Simulation summary

ZnMg<sub>3</sub>O<sub>4</sub> [Pm-3m, No. 221], neutral interstitial H (H<sub>i</sub>), 32-atom simulation cell by DFT (LDA) (remark: doubtful) -> total spin moment per cell 0.402 μ_B, largest atomic spin magnetic moment 0.084 μ_B